Simulation summary

1. KO3Cl (Pnma), applied [001]–[100] shear of +6.75%: SevenNet-0 (machine-learned potential) strain energy per atom 1.657 meV per atom, τ 0.404 GPa
2. GaInP2 (P3m1), ε_[1-100] = -3%, uniaxial: GLLB-SC calculated E_g^dir 1.165 eV [measured: unstrained Ga0.5In0.5P (alloy, F-43m): band gap 1.85 eV (direct)]